[r2SCAN meta-GGA] tetragonal CuMgSi (#129): density of states within about 0.2 eV of the Fermi energy = 0.272 states/eV per atom
[DFT-LDA] YZrInAl (P4mm): density of states within about 0.2 eV of the Fermi energy = 0.742 states/eV per atom, mean Fermi velocity ⟨vF⟩ = 3.308 10⁵ m/s
[r2SCAN meta-GGA] SrCa2LaIr (P4/mmm): density of states within about 0.2 eV of the Fermi energy = 0.706 states/eV per atom, polarization-averaged intraband plasma energy = 3.040 eV, intraband plasma frequency ωp (E ∥ ab) = 2.934 eV, unscreened plasma frequency along c = 3.241 eV, ρ0λ averaged over transport directions = 23.60 10⁻¹⁶ Ω m², (ρλ)_ab = 25.25 10⁻¹⁶ Ω m²
[HSE06 hybrid DFT] Heusler MnCo2Si (Fm-3m), +1% biaxial strain in the (001) plane, other dimensions held: density of states within about 0.2 eV of the Fermi energy = 0.255 states/eV per atom, near-EF spin polarization = 36.77 %, largest local magnetic moment (spin contribution) = 3.514 μB, E_strain = 3.149 meV atom⁻¹, avg. in-plane stress (+ = tension) = 4.465 GPa [lab value: unstrained MnCo2Si (L21, Fm-3m): ordered moment 3.6 μB (for Mn)]
[OFR2] tetragonal GeSiTi2Zr2 (#99) (remark: doubtful: the average over energy may be far from the value at the Fermi level itself, and can even change the other way): density of states within about 0.2 eV of the Fermi energy = 0.848 states/eV per atom
[DFT-LDA] HfSn2 (Cmcm), -2.25% biaxial strain in the (001) plane: density of states within about 0.2 eV of the Fermi energy = 0.387 states/eV per atom
[DFT (PBEsol)] B2 iron monosilicide, +1% isotropic strain within the (001) plane: density of states within about 0.2 eV of the Fermi energy = 0.365 states/eV per atom, E_strain = 3.399 meV atom⁻¹, avg. in-plane stress (+ = tension) = 5.245 GPa
[OFR2] Ba2Li (I4/mcm): density of states within about 0.2 eV of the Fermi energy = 1.490 states/eV per atom
[r2SCAN meta-GGA] tetragonal AgGeV (#129), at the lattice parameters of MgVGe: density of states within about 0.2 eV of the Fermi energy = 0.917 states/eV per atom, polarization-averaged intraband plasma energy = 3.907 eV, intraband plasma frequency ωp (E ∥ ab) = 4.343 eV, unscreened plasma frequency along c = 2.839 eV, ρ0λ averaged over transport directions = 11.01 10⁻¹⁶ Ω m², (ρλ)_ab = 9.247 10⁻¹⁶ Ω m²
[optB88-vdW] hexagonal TiZn (#187): density of states within about 0.2 eV of the Fermi energy = 0.868 states/eV per atom
[HISS] rhombohedral CrMo3Ru2 (#166), +2.4% isotropic strain within the (11-20) plane: density of states within about 0.2 eV of the Fermi energy = 0.534 states/eV per atom, E_strain = 24.37 meV atom⁻¹, avg. in-plane stress (+ = tension) = 10.91 GPa
[BEEF-vdW] monoclinic Nb2PtTa2 (#8), +1.2% [010] uniaxial strain: density of states within about 0.2 eV of the Fermi energy = 0.840 states/eV per atom, E_strain = 1.154 meV atom⁻¹, uniaxial stress σ (positive in tension) = 1.802 GPa
[PBEsol+U] rhombohedral O2PbV (#166): density of states within about 0.2 eV of the Fermi energy = 0.980 states/eV per atom, mean Fermi velocity ⟨vF⟩ = 2.224 10⁵ m/s, near-EF spin polarization = 92.16 %, largest local magnetic moment (spin contribution) = 1.878 μB
[MS0] tetragonal AuO2Y2 (#139): density of states within about 0.2 eV of the Fermi energy = 0.167 states/eV per atom
[rVV10] Mo2SSe2Te (P3m1): density of states within about 0.2 eV of the Fermi energy = 0.476 states/eV per atom
[r2SCAN meta-GGA] tetragonal InLa2N4Sc (#123), at the lattice parameters of Y2ScInN4: density of states within about 0.2 eV of the Fermi energy = 0.166 states/eV per atom
[PBEsol+SOC] trigonal dithallium selenide (#164): density of states within about 0.2 eV of the Fermi energy = 0.086 states/eV per atom
[DFT (PBEsol)] cubic AlIn3Se4 (#221): density of states within about 0.2 eV of the Fermi energy = 0.423 states/eV per atom
[mBEEF] half-Heusler CuMgSb, at the lattice parameters of MgRhSb: density of states within about 0.2 eV of the Fermi energy = 0.129 states/eV per atom
[DFT (PBEsol)] hexagonal GeInTi6 (#187): density of states within about 0.2 eV of the Fermi energy = 0.841 states/eV per atom
[HISS] In5N2AsSb2 (R3m): density of states within about 0.2 eV of the Fermi energy = 0.126 states/eV per atom
[DFT (PBEsol)] tetragonal Nb2Pt2Sr (#139): density of states within about 0.2 eV of the Fermi energy = 1.165 states/eV per atom
[DFT-LDA] tetragonal Nb5Ru2Ta (#139): density of states within about 0.2 eV of the Fermi energy = 0.639 states/eV per atom
[LAK] tetragonal MoRuV2 (#123), at the lattice parameters of Nb2MoRu: density of states within about 0.2 eV of the Fermi energy = 0.448 states/eV per atom, mean Fermi velocity ⟨vF⟩ = 3.802 10⁵ m/s